* Ba$_{2}$Ag$_{2}$S$_{2}$Se [C2/m]: r2SCAN meta-GGA energy of formation -1.4 eV/atom
* MgPb$_{2}$Se$_{3}$ [P-3m1]: vdW-DF-C09 energy of formation -0.8 eV/atom
* FrLi$_{3}$S$_{2}$ [P-3m1], under biaxial strain of -2% in the (10-10) plane: r2SCAN+D4+SOC theoretical band gap 2.9 eV
* ZrS$_{2}$ [R-3m]: DFT-LDA theoretical smallest direct gap 1.418 eV